We ran r2SCAN on an ordered alloy formed by replacing 1 out of every 16 W atoms with Rh in W in Im3̄m (neutral W15Rh cell of symmetry Pm-3m, in tension along [100], other stresses relaxed) and found that its lateral strain in the [010] direction at 1% elongation is -0.3 %, its lateral strain in the [010] direction at 2.5% elongation is -0.7 %, its lateral strain in the [010] direction at 5% elongation is -1.5 %, its lateral strain in the [010] direction at 7.5% elongation is -2.2 %, its lateral strain in the [010] direction at 10% elongation is -3.0 % and its lateral strain in the [010] direction at 12.5% elongation is -3.9 %.